Computed values

Formula & Space group & System & Method & Remark & Result \\
\hline
orthorhombic LiNa$_5$S$_6$ & Amm2 & (010) biaxial strain, ε = +0.8% & DFT-PBE & - & computed direct band gap 1.670 eV \\
Rb2FBr & P4/mbm & +1% uniaxial strain along [100] & DFT-PBE & - & m$_e$* 0.42 m0 \\
tetragonal water & P4$_2$nm & under uniaxial strain of +3.6% in the [001] direction & r²SCAN+D3(BJ) & - & m$_e$* 0.45 m0 \\
Be2ZnF6 & C222 & +2.4% biaxial strain in the (001) plane & TPSS & - & hole effective mass m$_h$* harmonically averaged over directions 4.062 m0 \\
monoclinic Ag$_2$As$_2$S$_3$Te$_3$ & Cm & - & LAK & - & electronic DOS in a window of about ±0.2 eV centered on the Fermi energy 0.345 states/eV per atom \\
monoclinic Al$_4$In$_3$P$_5$As$_2$ & Cm & +3.6% shear deformation between [001] and [010] & optB88-vdW & - & m$_e$* 0.11 m0 \\
GaAlSb2 & Pmc21 & - & DFT-PBE & - & hole effective mass m$_h$* harmonically averaged over directions 0.083 m0; Voigt–Reuss–Hill shear modulus 28.82 GPa; Hill Young's modulus E$_H$ 71.90 GPa \\
cubic PtAgMg$_2$ & Fm$\bar{3}$m & at a pressure of 8 GPa & DFT-r2SCAN & without LO-TO splitting & maximum zone-center phonon frequency (no LO-TO splitting) 317 cm^-1 \\